Calculated properties

1. PbFeO(BO₃) [Pnma]: MS2 formation energy -1.81 eV/atom
2. wurtzite zinc monosulfide: r2SCANh formation energy -1.02 eV/atom; vs expt.: ZnS (sphalerite, F-43m): formation enthalpy -205.98 kJ/mol (298.15 K)
3. D024 TiNi₃: r2SCAN-L formation energy -0.46 eV/atom; vs expt.: formation enthalpy -139.3 kJ/mol (hexagonal, 298 K)
4. alpha-K₂Hg₃Sn₂S₈: r2SCAN formation energy -0.66 eV/atom
5. caesium hexafluorohafnate [P-3m1]: LDA formation energy -3.65 eV/atom
6. caesium thiocyanate [Pnma]: PBE0 formation energy -0.47 eV/atom; vs expt.: formation enthalpy -50 kcal/mol (298 K, thiocyanate)
7. lutetium nickel borocarbide [I4/mmm]: PBE formation energy -0.49 eV/atom
8. tetradymite-type Sb₂Te₂Se: PBE+D3 formation energy -0.19 eV/atom